{"formula": "Y3NiSn3Ge2", "sg": "P-62m, #189", "xc": "DFT-r2SCAN", "density [g/cm³]": 6.88}
{"formula": "La4CoTe", "sg": "C2/c, #15", "xc": "DFT-r2SCAN", "density [g/cm³]": 6.33}
{"formula": "Sc4CoGa", "sg": "C2/c, #15", "xc": "DFT-r2SCAN", "remark": "elastically unstable", "density [g/cm³]": 4.15}
{"formula": "Zr8Ag", "sg": "I4/mmm", "xc": "DFT-r2SCAN", "density [g/cm³]": 6.92}